{"formula": "Rb5AgPu6Cl36", "sg": "R3", "xc": "r2SCAN+U", "density [g/cm³]": 3.35, "energy above the lowest-energy combination of other phases [meV atom⁻¹]": 69}
{"formula": "ZnMo2", "sg": "P21/m", "xc": "r2SCAN", "magnetic moment [Bohr magnetons per atom]": 0.00}
{"formula": "SnPtCoMn", "sg": "P4/nmm", "xc": "r2SCAN", "average volume per atom [Å3/atom]": 15.0}
{"formula": "PdBa2HO2", "sg": "Immm", "xc": "r2SCAN+rVV10", "magnetic moment [Bohr magnetons per atom]": 0.00}
{"formula": "K2LaCo4Ge4", "sg": "I4/mmm", "xc": "r2SCAN+rVV10", "bulk modulus B0 [GPa]": 37}
{"formula": "ZnInO5P", "sg": "Pnma", "xc": "r2SCAN+rVV10", "heat of formation [eV/atom]": -2.13}
{"formula": "(110)-oriented Ga2SiO5 surface", "sg": "Pnnm", "case": "against: GaAs", "xc": "r2SCAN+rVV10", "VBM depth below vacuum (semi-local functional) [eV]": 9.24, "semilocal EA [eV]": 5.33}
{"formula": "Cu3PO4", "sg": "Pmn21", "case": "(111) surface", "xc": "r2SCAN+U+rVV10", "surface energy per unit area [J m-2]": 0.85}
{"formula": "As18H16S22", "sg": "P1", "xc": "r2SCAN+rVV10", "average volume per atom [Å3/atom]": 20.9}
{"formula": "SnCa2S4", "sg": "Pnma", "xc": "r2SCAN+rVV10", "average volume per atom [Å3/atom]": 26.4}
{"formula": "La2InO2", "sg": "I4/mmm", "xc": "r2SCAN", "bulk modulus B0 [GPa]": 56}
{"formula": "ZrSi2O6", "sg": "P-31m", "xc": "the study of doping limits (r2SCAN, against HSE06's band edges)", "E_pin(p-type) − E_VBM [eV]": 1.19, "n-type doping limit below the conduction band minimum [eV]": 0.22}